{"compound": "Ga2 In2 P1 Sb3", "space_group": "No. 156", "system": "(112̄0) slab, 6.5 Å thick film", "method": "r²SCAN", "electron affinity [eV]": 4.33}
{"compound": "Cd1 Pb2 Se1 Te2", "space_group": "No. 156", "system": "(112̄0) slab, 8.7 Å thick film", "method": "HISS", "electron affinity [eV]": 3.72}
{"compound": "calcium molybdate (CaMoO₄)", "space_group": "No. 141", "system": "(110) slab, 7.8 Å thick film", "method": "r2SCAN+rVV10", "electron affinity [eV]": 3.86}
{"compound": "Mg2 S4 Se1 Zn3", "space_group": "No. 44", "system": "(010) slab, 7.8 Å thick film", "method": "HISS", "electron affinity [eV]": 3.13}
{"compound": "ZnSnPSb", "space_group": "Cc", "system": "(010) surface, 8.4 Å film", "method": "HSE", "electron affinity [eV]": 4.24}
{"compound": "Pb4 S1 Se1 Te2", "space_group": "No. 12", "system": "(010) slab, 6.6 Å thick film", "method": "r²SCAN", "electron affinity [eV]": 4.29}
{"compound": "RbMoPO5Cl", "space_group": "P4/nmm", "system": "(100) surface, 12.9 Å film", "method": "GGA-PBEsol", "electron affinity [eV]": 4.47}
{"compound": "Ge3 Se1 Sn2 Te4", "space_group": "No. 44", "system": "(100) slab, 8.4 Å thick film", "method": "r²SCAN", "electron affinity [eV]": 4.20}